Calculated properties

## (001) Nb3CuB3 surface (Cmcm, no. 63)
r2SCAN meta-GGA results
E_vac − E_F: 4.29 eV

## (010) TiNb2 surface (Fmmm, no. 69)
r²SCAN+rVV10 results
E_vac − E_F: 4.52 eV

## (041) YNbB4 surface (Pbam, no. 55)
r2SCAN meta-GGA results
E_vac − E_F: 3.84 eV

## (221) Ti3InO surface (Pm-3m, no. 221)
r2SCAN meta-GGA results
E_vac − E_F: 3.91 eV

## (010) FeSi3 surface (P21/m, no. 11), non-spin-polarized
r2SCAN meta-GGA results
E_vac − E_F: 4.84 eV

## AlB2 (P6/mmm), (0001) surface
r2SCAN meta-GGA results
E_vac − E_F: 4.85 eV

## (100) AgSn2SbTe2Se2 surface (Cmmm, no. 65)
r²SCAN+rVV10 results
E_vac − E_F: 4.38 eV

## (100) Pt3Pb2Sb surface (Cmcm, no. 63)
r2SCAN meta-GGA results
E_vac − E_F: 4.16 eV

## (110) NbW3 surface (Fm-3m, no. 225)
r2SCAN meta-GGA results
E_vac − E_F: 4.69 eV

## (001) YB2C2 surface (I4/mcm, no. 140)
r2SCAN meta-GGA results
E_vac − E_F: 3.29 eV

## (001) Ra2AuO4 surface (I4/mmm, no. 139)
r2SCAN meta-GGA results
E_vac − E_F: 2.87 eV

## CoTe3 (Pnnm), (102) surface, no spin
r²SCAN+rVV10 results
E_vac − E_F: 4.90 eV